Computed values

When AlMe2Cl adsorbed on β-Si3N4(10-10) with 4.5 NH2 and 4.5 NH per nm² (associative (non-dissociative) adsorption at 0.76 nm⁻²) is calculated with HSE06-D3//r2SCAN+rVV10 (remark: not checked against measurements; counts from the monomer, though the vapour can be largely dimers), the adsorption energy (negative if bound) is -2.09 eV.
We ran RPBE-D3//r2SCAN+rVV10 on aniline adsorbed on GaN(0001), with OH on three in four of the top Ga atoms and H2O on the rest (coverage 0.95 per nm², intact) (remark: not checked against measurements; the slab has an unscreened polarization field; the surface is metastable, as it has a lower form; at best metastable, as a reacted form is lower in r2SCAN+rVV10) and found that its adsorption energy (negative if bound) is -0.65 eV.
We ran RPBE-D3//r2SCAN+rVV10 on BuNH2 adsorbed on α-cristobalite SiO2(101) with 2.4 OSiMe3 and 2.4 OH per nm² (associative (non-dissociative) adsorption at 0.61 nm⁻²) (remark: not checked against measurements; one of several forms of this termination) and found that its adsorption energy (negative if bound) is -0.87 eV.
We ran optB88-vdW//rev-vdW-DF2 on cyclo[C(CH2CH3)CH2CH2CH2CH] adsorbed on Al-terminated RuAl(100) (remark: the same calculation in rev-vdW-DF2 missed its lab check) and found that its adsorption energy (negative if bound) is -1.11 eV and its formation energy (against CH4(g) and H2(g)) is 4.76 eV.
When acetylacetone (enol) adsorbed on hydroxylated β-Ga2O3(010), with 5.8 terminal OH and 5.8 bridging OH per nm² (associative (non-dissociative) adsorption at 0.73 nm⁻²) is calculated with RPBE-D3//r2SCAN+rVV10 (remark: not checked against measurements; at best metastable, as a reacted form is lower in r2SCAN+rVV10), the adsorption energy (negative if bound) is -0.83 eV.
We ran rev-vdW-DF2//r2SCAN+rVV10 on (2,4-dimethylpentadienyl)(ethylcyclopentadienyl)ruthenium adsorbed on bare Cu2O(111) (coverage 0.81 per nm², intact) (remark: not checked against measurements; the surface is metastable, as it has a lower form) and found that its adsorption energy (negative if bound) is -1.39 eV.
We ran r2SCAN+rVV10 on SiH3(NMe2) adsorbed on bare Si(100), with buckled dimers (p(2×2)) (coverage 0.85 per nm², intact) (remark: this method missed its lab check; at best metastable, as a reacted form is lower in r2SCAN+rVV10) and found that its adsorption energy (negative if bound) is -1.80 eV.
We ran RPBE-D3//r2SCAN+rVV10 on Ni(EtCp)2 adsorbed on hydroxylated α-Al2O3(0001), with 15.3 bridging OH per nm² (coverage 0.73 per nm², intact) (remark: not checked against measurements) and found that its adsorption energy (negative if bound) is -1.05 eV.
We ran rev-vdW-DF2 on Ru(dmbd)(CO)3 adsorbed on Ru(0001) precovered with 3.8 NH per nm² (1.59 nm² cell, dmbd: 2,3-dimethylbutadiene) (remark: this method missed its lab check on clean surfaces) and found that its adsorption energy (negative if bound) is -3.13 eV.
We ran HSE06-D3//r2SCAN+rVV10 on MoOCl4 on clean monoclinic WO3(001) (associative (non-dissociative) adsorption at 0.92 nm⁻²) (remark: not checked against measurements) and found that its adsorption energy (negative if bound) is -1.22 eV.
When MeOH adsorbed on 4H-SiC(0001), with one H on each top Si atom (associative (non-dissociative) adsorption at 1.02 nm⁻²) is calculated with HSE06-D3//r2SCAN+rVV10 (remark: not checked against measurements), the adsorption energy (negative if bound) is -0.20 eV.
We ran rev-vdW-DF2 on ZnEt2 adsorbed on bare NiSi(010), in the setting Pnma, whose b is the shortest axis (associative (non-dissociative) adsorption at 0.44 nm⁻²) (remark: not checked against measurements; the thin slab distorts; the surface is metastable, as it has a lower form; at best metastable, as a reacted form is lower in r2SCAN+rVV10) and found that its adsorption energy (negative if bound) is -1.13 eV.
When HCl adsorbed on the clean Ag(111) surface (associative (non-dissociative) adsorption at 0.87 nm⁻²) is calculated with rev-vdW-DF2 (remark: the same calculation in r2SCAN+rVV10 missed its lab check), the adsorption energy (negative if bound) is -0.18 eV.
We ran RPBE//rev-vdW-DF2 on CH2NH on a C54 TiSi2(131) surface terminated by both Si and Ti atoms (indexed with a < b < c) (remark: the same calculation in rev-vdW-DF2 missed its lab check) and found that its adsorption energy (negative if bound) is -1.48 eV and its formation energy (against CH4(g), NH3(g) and H2(g)) is 0.98 eV.
We ran r2SCAN+rVV10 on OH adsorbed on hydroxylated anatase TiO2(001), with 4.7 terminal OH per nm² (associative (non-dissociative) adsorption at 0.78 nm⁻²) (remark: not checked against measurements; the real surface's reconstruction is left out) and found that its adsorption energy (negative if bound) is -0.91 eV.
We ran rev-vdW-DF2 on HF adsorbed on Si-terminated CoSi2(111) (remark: this method missed its lab check) and found that its adsorption energy (negative if bound) is -0.23 eV.